When the magnesium cadmium mercury telluride Mg2CdHg4Te7 [No. 160] is calculated with r2SCAN meta-GGA, the min. optical phonon freq. at Γ (imag. as negative) is 13.51 cm-1.
When intermetallic NiAu2 [No. 139] is calculated with HSE06 hybrid DFT, the calculated bandgap energy is 0.00 eV.